DFT results

formula; space group; case; theory; mean nearest-neighbour distance [angstrom]; vertical distance between the film's topmost and bottommost nuclei [angstrom]; closest atom–atom distance [angstrom]
orthorhombic iron tetraboride(010) surface; -; 10.5 Å film; DFT-PBEsol; 1.740; 9.943; 1.632
Ti3CuAl2(001) surface; P2/m; 13.7 Å film; DFT (r2SCAN); 2.720; 11.70; 2.659